Simulation summary

1. TaNb3AsN3 (space group Pmm2): DFT-r2SCAN cell volume per atom 12.5 A^3/atom
2. BaTiNiAs2 (space group I-4m2): DFT-r2SCAN cell volume per atom 21.8 A^3/atom
3. MgZnO2 (space group I41/amd): HSEsol cell volume per atom 9.3 A^3/atom
4. AgHg2GaS4 (space group I-42m), ε_biax = -1% in the (001) plane: HISS+SOC cell volume per atom 23.1 A^3/atom